{"compound": "ligand-exchange equilibrium [Hf(OH)2(H2O)6]²⁺ + H2O2 ⇌ [Hf(HO2)(OH)(H2O)5]²⁺ + 2 H2O in water", "system": "ligand, in any protonation state: peroxide", "method": "ωB97M-V/C-PCM//B3LYP-D4 with no outer waters", "remark": "not checked against measurements, and ωB97M-V/SMD's mean absolute error on binding constants is 8.1 log units", "decimal logarithm of the equilibrium constant K at 25 °C": 3.9}
{"compound": "conversion of [VO(OH)3] to [VO(H3SiO4)(OH)2] in water with uptake of H4SiO4 and release of H2O", "system": "ligand, in any protonation state: silicate", "method": "PBE0-D3(BJ)/SMD//B3LYP-D4 with 12 explicit outer waters", "remark": "not checked against measurements, and ωB97M-V/SMD's mean absolute error on binding constants is 1.8 log units", "decimal logarithm of the equilibrium constant K at 25 °C": 2.7}
{"compound": "[Zr(OH)4(H2O)2](aq) + C2H5NO2 ⇌ [Zr(C2H4NO2)(OH)3(H2O)](aq) + 2 H2O", "system": "ligand, in any protonation state: glycinate", "method": "PBE0-D3(BJ)/SMD//B3LYP-D4 with no outer waters", "remark": "not checked against measurements, and ωB97M-V/SMD's mean absolute error on binding constants is 8.1 log units", "decimal logarithm of the equilibrium constant K at 25 °C": 7.3}
{"compound": "[TeOF2(OH)3]⁻ + HF = [TeOF3(OH)2]⁻ + H2O (aqueous)", "method": "r2SCAN-D4/SMD//B3LYP-D4 with no outer waters", "remark": "not checked against measurements, and ωB97M-V/SMD's mean absolute error on binding constants is 8.1 log units", "decimal logarithm of the equilibrium constant K at 25 °C": 4.7}
{"compound": "aqueous equilibrium [NbO(OH)4(H2O)]⁻ + C3H4O4 ⇌ [NbO(C3H2O4)(OH)2(H2O)]⁻ + 2 H2O", "system": "ligand, in any protonation state: malonate", "method": "ωB97M-V/SMD//B3LYP-D4 with 12 explicit outer waters plus a DLPNO-CCSD(T) correction found without them", "remark": "not checked against measurements, and ωB97M-V/SMD's mean absolute error on binding constants is 1.8 log units", "decimal logarithm of the equilibrium constant K at 25 °C": 11.0}
{"compound": "[SiO2(OH)2]2- + HF = [SiO2F(OH)]2- + H2O (aqueous)", "method": "PBE0-D3(BJ)/SMD//B3LYP-D4 with no outer waters", "remark": "not checked against measurements, and ωB97M-V/SMD's mean absolute error on binding constants is 8.1 log units", "decimal logarithm of the equilibrium constant K at 25 °C": 10.2}
{"compound": "the aqueous equilibrium [Si(C2H3O2)(OH)3] + C2H4O2 ⇌ [Si(C2H3O2)2(OH)2] + H2O", "system": "ligand, in any protonation state: acetate", "method": "ωB97M-V/SMD//B3LYP-D4 with no outer waters", "remark": "not checked against measurements, and ωB97M-V/SMD's mean absolute error on binding constants is 8.1 log units", "decimal logarithm of the equilibrium constant K at 25 °C": -4.8, "ΔrG⦵(25 °C) [kJ/mol]": 27.5}
{"compound": "Cl⁻ substitution at [PtCl2(OH)4]²⁻ in water (consuming H⁺ and giving [PtCl3(OH)3]²⁻ + H2O)", "method": "ωB97M-V/SMD//B3LYP-D4 with 12 explicit outer waters plus a DLPNO-CCSD(T) correction found without them", "remark": "not checked against measurements, and ωB97M-V/SMD's mean absolute error on binding constants is 1.8 log units", "decimal logarithm of the equilibrium constant K at 25 °C": 7.5}
{"compound": "the aqueous equilibrium [GeCl2(OH)3]⁻ + Cl⁻ + H⁺ ⇌ [GeCl3(OH)2]⁻ + H2O", "method": "LC-ωPBE-D3(BJ)/SMD//B3LYP-D4 with no outer waters and a literature proton hydration energy", "remark": "not checked against measurements, and ωB97M-V/SMD's mean absolute error on binding constants is 8.1 log units", "decimal logarithm of the equilibrium constant K at 25 °C": 4.9}
{"compound": "aqueous equilibrium [NbO(O2)(OH)2(H2O)2]⁻ + H2O2 ⇌ [NbO(O2)2(H2O)2]⁻ + 2 H2O", "system": "ligand, in any protonation state: peroxide", "method": "ωB97M-V/SMD//B3LYP-D4 with 12 explicit outer waters", "remark": "not checked against measurements, and ωB97M-V/SMD's mean absolute error on binding constants is 1.8 log units", "decimal logarithm of the equilibrium constant K at 25 °C": 5.4, "ΔrG⦵(25 °C) [kJ/mol]": -31.1}
{"compound": "the aqueous equilibrium [SnF4(OH)2]²⁻ + HF ⇌ [SnF5(OH)]²⁻ + H2O", "method": "ωB97M-V/C-PCM//B3LYP-D4 with no outer waters", "remark": "not checked against measurements, and ωB97M-V/SMD's mean absolute error on binding constants is 8.1 log units", "decimal logarithm of the equilibrium constant K at 25 °C": 9.4}
{"compound": "aqueous equilibrium [VO2(H2O)4]⁺ + Cl⁻ + H⁺ ⇌ [VOCl(OH)(H2O)3]⁺ + H2O", "method": "ωB97M-V/SMD//B3LYP-D4 with no outer waters and a literature proton hydration energy", "remark": "not checked against measurements, and ωB97M-V/SMD's mean absolute error on binding constants is 8.1 log units", "decimal logarithm of the equilibrium constant K at 25 °C": 0.7, "ΔrG⦵(25 °C) [kJ/mol]": -4.0}
{"compound": "[Hf(OH)6]2- + H4SiO4 = [Hf(H3SiO4)(OH)5]2- + H2O (aqueous)", "system": "ligand, in any protonation state: silicate", "method": "ωB97M-V/SMD//B3LYP-D4 with no outer waters", "remark": "not checked against measurements, and ωB97M-V/SMD's mean absolute error on binding constants is 8.1 log units", "decimal logarithm of the equilibrium constant K at 25 °C": 8.5, "ΔrG⦵(25 °C) [kJ/mol]": -48.7}
{"compound": "the aqueous equilibrium [WO3(OH)]⁻ + H3PO4 + H2O ⇌ [WO2(HPO4)(OH)(H2O)2]⁻", "system": "ligand, in any protonation state: phosphate", "method": "r2SCAN-D4/SMD//B3LYP-D4 with no outer waters", "remark": "not checked against measurements, and ωB97M-V/SMD's mean absolute error on binding constants is 8.1 log units", "decimal logarithm of the equilibrium constant K at 25 °C": 5.2}
{"compound": "conversion of [Si(OH)4] to [Si(C6H5O)(OH)3] in water with uptake of C6H6O and release of H2O", "system": "ligand, in any protonation state: phenolate", "method": "PBE0-D3(BJ)/SMD//B3LYP-D4 with no outer waters", "remark": "not checked against measurements, and ωB97M-V/SMD's mean absolute error on binding constants is 8.1 log units", "decimal logarithm of the equilibrium constant K at 25 °C": -3.8}
{"compound": "the aqueous equilibrium [RuO(O2)(OH)2(H2O)] + H2O2 ⇌ [RuO(HO2)(O2)(OH)(H2O)] + H2O", "system": "ligand, in any protonation state: peroxide", "method": "ωB97M-V/SMD//B3LYP-D4 with no outer waters", "remark": "not checked against measurements, and ωB97M-V/SMD's mean absolute error on binding constants is 8.1 log units; a ligand is largely a radical, so the oxidation state is only formal", "decimal logarithm of the equilibrium constant K at 25 °C": 3.5, "ΔrG⦵(25 °C) [kJ/mol]": -20.0}